Calculated properties

- tetragonal Hf<sub>2</sub>ZrPt<sub>4</sub>Sb<sub>4</sub> in I-42m, No. 121, carbon-on-antimony substitution, 4e site (0, 0, 0.27): r2SCAN with HSE06 band edges unpaired electrons (charge +1) 0.00, unpaired electrons (charge 0) 1, unpaired electrons (charge -1) 0.00
- Li4TaNb3O12 in R3, W on Ta's site: r2SCAN with HSE06 band edges (remark: further charges may be stable) unpaired electrons (charge +1) 0.00, unpaired electrons (charge 0) 1, unpaired electrons (charge -1) 2
- rhombohedral CaSn(BO<sub>3</sub>)<sub>2</sub> in R-3, No. 148, vacancy on the boron sublattice: r2SCAN with HSE06 band edges (remark: further charges may be stable) unpaired electrons (charge +3) 0.00, unpaired electrons (charge +2) 1, unpaired electrons (charge +1) 0.00, unpaired electrons (charge -2) 1, unpaired electrons (charge -3) 0.00
- monoclinic Nb<sub>2</sub>O<sub>2</sub>(Se<sub>2</sub>O<sub>5</sub>)(SeO<sub>3</sub>)<sub>2</sub> in Pc, No. 7, molybdenum-on-niobium substitution, Wyck. 2a, frac. coords. 0 0.0 0: r2SCAN with HSE06 band edges unpaired electrons (charge +1) 0.00, unpaired electrons (charge 0) 1, unpaired electrons (charge -1) 2, unpaired electrons (charge -2) 3
- AgZn3GaS5 in P1, N on S's site, site 1a at 0.14 0.52 0.61: r2SCAN with HSE06 band edges (remark: further charges may be stable) unpaired electrons (charge 0) 1, unpaired electrons (charge -1) 0.00
- monoclinic hafnium tetraiodide in C2/c, No. 15, zirconium-on-hafnium substitution: r2SCAN+rVV10 with HSE06 band edges unpaired electrons (charge 0) 0.00, unpaired electrons (charge -1) 1
- tetragonal germanium disulfide in P4<sub>2</sub>/nmc, No. 137, aluminum-on-germanium substitution: r2SCAN+rVV10 with HSE06 band edges (remark: further charges may be stable) unpaired electrons (charge 0) 1, unpaired electrons (charge -1) 0.00
- δ′-strontium metasilicate, vacancy on the silicon sublattice, 4e site (0.16, 0.09, 0.41): r2SCAN with HSE06 band edges unpaired electrons (charge +2) 0.00, unpaired electrons (charge +1) 1, unpaired electrons (charge 0) 2, unpaired electrons (charge -1) 1, unpaired electrons (charge -2) 0.00, unpaired electrons (charge -3) 1
- triclinic Au(SeO<sub>3</sub>)Cl in P-1, No. 2, hydrogen in an interstitial position: r2SCAN+rVV10 with HSE06 band edges unpaired electrons (charge +1) 0.00, unpaired electrons (charge 0) 1
- orthorhombic magnesium heptaboride in Imma, No. 74, carbon-on-boron substitution, 8h site at (0, 0.14, 0.38): r2SCAN with HSE06 band edges unpaired electrons (charge +1) 0.00, unpaired electrons (charge 0) 1
- perovskite YGaO<sub>3</sub>, vacancy on the oxygen sublattice, Wyckoff position 8d at (0.2, 0.55, 0.7): r2SCAN with HSE06 band edges (remark: further charges may be stable) unpaired electrons (charge +2) 0.00, unpaired electrons (charge +1) 1, unpaired electrons (charge 0) 0.00, unpaired electrons (charge -2) 0.00
- BaLa2O4 in Pnma, Ba vacancy: r2SCAN with HSE06 band edges unpaired electrons (charge +1) 1, unpaired electrons (charge 0) 0.00, unpaired electrons (charge -2) 0.00